According to HSEsol, CsCuZnTiS₄ in P2 has a computed band gap of 2.0 eV.
According to HSE, Tl₂ZnSiTe₄ in I4̄2m has a computed band gap of 1.0 eV.
According to HSE, Cu₄Ge₁₁Te₁₃ in Cm has a computed band gap of 0.9 eV.
At the HSE level, HfB₂O₅ in P3₁ shows a computed band gap of 6.2 eV.
At the HSE06 with spin-orbit coupling level, GeTe in Cmc21 shows a computed band gap of 0.8 eV. Experimentally, GeTe (amorphous) has an optical gap of 0.7 eV (298 K, Tauc gap).
At the r²SCAN level, Ti₂CSe in P6₃/mmc shows a computed band gap of 0.0 eV.
At the HSE level, AgZn2O(BO3) in Pbca shows a computed band gap of 2.1 eV.
At the HSE level, ScAl₃O₆ in Cm shows a computed band gap of 6.1 eV.
According to HSE, Ag3Ir5S9 in R-3 has a computed band gap of 1.8 eV.
At the G0W0 with spin-orbit coupling level, IrGeP in Pmn2₁ shows a computed band gap of 0.4 eV.
According to r²SCAN, Ni₅Ge₃ in Cm has a computed band gap of 0.0 eV.
According to QSGW, ZnAl₂GeN₄ in I4̄2m has a computed band gap of 5.4 eV.